{"compound": "Ti₂Pt₂GeSi", "space_group": "P4̄m2, No. 115", "system": "under biaxial strain of +1.2% in the (001) plane", "method": "DFT-PBEsol", "calculated band gap [eV]": 0.78}
{"compound": "BeCdSe₂", "space_group": "P4̄m2, No. 115", "method": "DFT-r2SCAN", "calculated band gap [eV]": 2.03}